At the r2SCAN+rVV10 level, a rearranged model of OH-containing a-SiO2 with HF adsorbed at an areal density of 4.1 nm⁻² (simulation cell with a 1.45 nm² cross-section parallel to the surface) (remark: a rebuilt layer, which a real surface needn't reach; one patch of a glass that a learned potential made) shows a mean Bader charge of lifted surface O bonded to 1 H from the added atoms, before modification of -1.68 e.